Simulation summary

Crystal, Symmetry, Case, Functional, Remark, Result
gas-phase reaction Mg(SH)2 → Mg(SH) + SH, -, -, CCSD(T)//PBE0-D3(BJ), not checked against measurements, bond dissociation energy at 298 K (as an enthalpy) 345.4 kJ mol⁻¹
gaseous NbMe3, -, name: trimethylniobium, binary-encounter-Bethe (BEB) theory on Hartree-Fock orbitals with an ωB97M-V threshold, not checked against measurements; Hartree-Fock's electronic state may differ from DFT's, electron-impact total ionization cross section (TICS) at 50 eV 14.3 Å²; electron-impact total ionization cross section (TICS) at 70 eV 14.9 Å²; electron-impact total ionization cross section (TICS) at 100 eV 14.3 Å²; electron-impact total ionization cross section (TICS) at 200 eV 11.1 Å²; electron-impact total ionization cross section (TICS) at 500 eV 6.42 Å²; electron-impact total ionization cross section (TICS) at 1000 eV 3.87 Å²
bare wurtzite ZnO(10-10), -, "ordered monolayer of the thiol C10H5F17S (R-SH → RS* + H*, R = 1H,1H,2H,2H-perfluorodecyl, H* on a surface anion)", r2SCAN+rVV10 on rev-vdW-DF2 geometries, "not checked against measurements; a small difference, which magnifies errors", "incremental reaction energy per added molecule (1.99 → 2.39 nm⁻², negative if exothermic) -3.1 eV; incremental reaction energy per added molecule (2.39 → 2.98 nm⁻², negative if exothermic) -2.8 eV"
Σ5 (740)/(810)[001] asymmetric tilt grain boundary in fcc Cu, -, -, r2SCAN + Landauer transport, this method missed its lab check, specific resistance (resistance × area) 0.196 fΩ m²; mean electron reflectivity seen from the (740) grain 19.7 %; mean electron reflectivity seen from the (810) grain 16.8 %; Landauer conductance per unit area 0.9315 ×10¹⁵ S/m²
amorphous In-Ga-Zn-O (In:Ga:Zn = 3:2:1), -, "In atom (bonded to 5 O at 2.06 to 2.30 Å), quenched structure 2, no defects", LAK on r2SCAN geometries, "such values missed their lab check, which had only other elements; a learned potential made the glass", C_Q(¹¹⁵In) 340 MHz
gas-phase ion-pair formation e⁻ + AlMe2(vinyl) → AlMe2⁺ + C2H3⁻ + e⁻, -, -, PBE0-D3(BJ)//ωB97X-D3(BJ), not checked against measurements, 0 K thermochemical threshold energy 9.42 eV
monoclinic ZrO2, No. 14, "H_{O}, at the 4e position, surrounded by 3 zirconium and 1 oxygen atoms averaging 2.21 Å away", HSE06 hybrid DFT, a charge may not be stable; this method missed its lab check on levels, "spectral width of the emission at room temperature (h⁺ capture, initial q = 0) 0.63 eV"
a 3-atom Pt cluster on bare MgO(100), -, unreacted with the surface, r2SCAN+rVV10, this method missed its lab check, energy of the heaped or upright form less the flat-lying form -0.89 eV
bare TiN(100), -, "reaction WF6 → WF5* + F* at a full inhibitor layer of butanethiol (bound by BuSH → C4H9S* + ½ H2; 5.6 per nm²), 1.78 nm² cell", rev-vdW-DF2//r2SCAN+rVV10, "not checked against measurements; other bonds change too; the inhibitors move aside, over an unknown barrier; the reference layer relaxed to a lower form", energy of the adsorbed products relative to the separated reactants 0.39 eV
amorphous HfSiO4, -, "one triplet O2 molecule, at one cell's lowest site, centred 3.04 Å from the nearest atom of the undisturbed glass, closest contact O to O 2.94 Å", PBE0-D3(BJ) on r2SCAN+rVV10 geometries, not checked against measurements; a learned potential made the glass; the search can miss sites where the gas takes an electron or reacts, "gas insertion energy E_ins (w.r.t. the free gas, negative for binding) -0.25 eV"
*SiFI2 → *SiFI + *I on Mo3Si(110) (Si-terminated), -, -, rev-vdW-DF2, -, "Si-I bond length in the transition state (breaking bond) 3.44 Å; abs(ν_imag) at the TS, rigid slab 46 cm⁻¹; total net Bader charge of the adsorbed species in the TS geometry -0.44 e; ZPVE correction to the forward barrier height -0.01 eV"
TiCpCl3 adsorbed on Si-terminated C54-TiSi2(111), -, -, rev-vdW-DF2, -, maximum Ti–C bond distance in the adsorbate 2.37 Å; C–C bond distance in the adsorbate 1.42 Å; maximum Ti–Cl bond distance in the adsorbate 2.29 Å